First-principles data

| crystal | symmetry | functional | remark | mh* (harmonic average over directions) [m_0] |
|---|---|---|---|---|
| La3LuAl4O12 | Im-3m | HSE | - | 0.809 |
| SrTeO4 | C2/c | GGA-PBEsol | doubtful | 2.712 |